Simulation summary

FeSi2 (010) covered by KBrO3 (11-20) / r2SCAN+rVV10 / interfacial work of separation: 2.74 J/m^2 / shortest distance across the interface: 1.55 Å / interface dipole Δ: 0.34 eV